[r2SCAN] La2Pd3Ga2 (Cmcm): resistivity × MFP, worst axis = 30.2 ×10⁻¹⁶ Ω m²
[r2SCAN] La11Zn4Al9 (Cmmm): resistivity × MFP, worst axis = 67.9 ×10⁻¹⁶ Ω m², transport spin polarization Pt = 2 %
[r2SCAN] Nb3TeS (P2_1/m): resistivity × MFP, worst axis = 34.2 ×10⁻¹⁶ Ω m²
[r2SCAN] NiRh6Zn (C2/m): resistivity × MFP, worst axis = 12.9 ×10⁻¹⁶ Ω m², transport spin polarization Pt = -2 %
[r2SCAN] PtInS (Pmn2_1): resistivity × MFP, worst axis = 63.9 ×10⁻¹⁶ Ω m²
[r2SCAN] CaLaGa4 (Immm): resistivity × MFP, worst axis = 57.9 ×10⁻¹⁶ Ω m²
[r2SCAN] AcAu3Si (I4mm): resistivity × MFP, worst axis = 16.5 ×10⁻¹⁶ Ω m²
[r2SCAN] α-Ga: resistivity × MFP, worst axis = 61.4 ×10⁻¹⁶ Ω m²
[r2SCAN] ScPd2Sb (I4/mmm): resistivity × MFP, worst axis = 57.0 ×10⁻¹⁶ Ω m²
[r2SCAN] RuRh5Al6 (Immm): resistivity × MFP, worst axis = 27.0 ×10⁻¹⁶ Ω m²
[r2SCAN] Mg4InBi (P4/mmm): resistivity × MFP, worst axis = 199 ×10⁻¹⁶ Ω m²
[r2SCAN] MgAu8Al2 (P-1): resistivity × MFP, worst axis = 19.3 ×10⁻¹⁶ Ω m²